formula	case	functional	remark	share of the named motion in the band [%]
hydrogen-terminated Si-face 4H-SiC(0001) surface (one H on each surface Si)	band of the skeletal bend at Mo bonded to Cl, two O and Si (mixed with the Mo-Cl stretch of Cl bonded to Mo; one mode per cell) at the reacting site after the step Si-H* + MoO2Cl2 → Si-MoO2Cl* + HCl, supercell cross-section 1.0 nm²	r²SCAN+rVV10	the product may have lower forms	79
otherwise H-covered Ge(001)-2×1, with its top layer of Si	band of the wag of SiH2 bonded to two Ge (mixed with the bend of SiH bonded to Cl and two Ge; one mode per cell) at the reacting site before the step Cl* + H* → HCl(g) (with both atoms from the first of two neighbouring top atoms that aren't dimerised (SiH-Cl and SiH-H); each site atom also has an outer H), supercell cross-section 2.6 nm²	r²SCAN+rVV10	-	67
OH-covered monoclinic HfO2(-111) (2.3 terminal OH nm⁻², 2.3 bridging OH nm⁻²)	band of the skeletal bend at Si bonded to two C, N and O (mixed with the Hf-O stretch of O bonded to Hf and Si; the higher in wavenumber of 2 such; one mode per cell) at the reacting site after the step O-H* + SiMe2(NMe2)2 → O-SiMe2(NMe2)* + HNMe2, supercell cross-section 1.3 nm²	r²SCAN+rVV10	the product may have lower forms; less sure, as it couples to atoms that were held	34
α-cristobalite SiO2(101) surface with 4.9 single silanol groups per nm²	band of the torsion of OH bonded to Si (the higher in wavenumber of 2 such; one mode per cell) at the reacting site after the step O-H* + SiPh(OMe)3 → O-SiPh(OMe)2* + MeOH, supercell cross-section 1.6 nm²	r²SCAN+rVV10	the product may have lower forms	56
H-terminated Si(100)-(2×1) (one H per dimer atom)	band of the skeletal bend at Si bonded to C, two O and Si (mixed with the skeletal bend at Si bonded to four Si; the higher in wavenumber of 2 such; one mode per cell) at the reacting site after the step Si-H* + Si(nPr)(OMe)3 → Si-Si(nPr)(OMe)2* + MeOH, supercell cross-section 1.2 nm²	r²SCAN+rVV10	the product may have lower forms	45
clean Si0.75Ge0.25(001)-2×1	band of the rock of SiH2 bonded to two Si (mixed with the motion of the slab's own bonds; torsion of SiH2 bonded to Si; the lower in wavenumber of 2 such; one mode per cell) at the reacting site after the step Si2H6(g) → Si2H5* + H* (at the two atoms of one dimer (bare Si and bare Si)), supercell cross-section 2.4 nm²	r²SCAN+rVV10	the product may have lower forms; less sure, as it couples to atoms that were held	19
bare W(110)	band of the in-plane vibration of H bonded to three W (mixed with the up-and-down vibration of H bonded to three W; the higher in wavenumber of 2 such; one mode per cell) at the reacting site before the step Cl* + H* → HCl (earlier: HCl dissociates at a bond to H), 1.1 nm² cell	r²SCAN+rVV10	-	61
hydroxylated wurtzite ZnO(10-10), with 3.0 terminal OH, 3.0 bridging OH and 3.0 H2O per nm²	band of the rock of OH2 bonded to Zn (mixed with the wag of OH2 bonded to Zn; bend of OH bonded to three Zn; 4 modes per cell), 1.3 nm² cell	r²SCAN+rVV10	-	59
zincblende ZnS(110) surface with one H2S adsorbed per surface Zn atom and 1/3 of the molecules dissociated to SH + H	band of the torsion of SH bonded to Zn (mixed with the bend of SH bonded to three Zn; the higher in wavenumber of 2 such; one mode per cell), supercell cross-section 1.2 nm²	r²SCAN+rVV10	-	64
saturated AlN(10-10) with one Al–NH2 bond per topmost Al and one N–H bond per topmost N	band of the rock of CH3 bonded to N (mixed with the rock of CH3 bonded to C; the highest in wavenumber of 3 such; 3 modes per cell) at the reacting site after the step N-H* + Hf(NEtMe)4 → N-Hf(NEtMe)3* + HNEtMe, supercell cross-section 0.9 nm²	r²SCAN+rVV10	noisy force constants; the product may have lower forms	36
β-Si3N4(0001) with NH2 and NH coverages of 6.0 and 6.0 nm⁻²	band of the rock of CH3 bonded to N (mixed with the antisymmetric deformation of CH3 bonded to N; the highest in wavenumber of 4 such; one mode per cell) at the reacting site after the step N-H* + SiMe2(NMe2)2 → N-SiMe2(NMe2)* + HNMe2, supercell cross-section 1.5 nm²	r²SCAN+rVV10	the product may have lower forms	59
clean (0001) face of α-phase Al2O3	band of the antisymmetric deformation of CH3 bonded to N (mixed with the antisymmetric deformation of CH3 bonded to Si; 4 modes per cell) at the reacting site after the step SiMe3(NMe2) → SiMe3* + NMe2*, supercell cross-section 1.4 nm²	r²SCAN+rVV10	the product may have lower forms	74
bare Ru(0001)	band of the umbrella of CH3 bonded to N (mixed with the antisymmetric deformation of CH3 bonded to N; 2 modes per cell) at the reacting site before the step NMe2* + H* → HNMe2 (earlier: HNMe2 dissociates at a bond to H), 1.0 nm² cell	r²SCAN+rVV10	-	77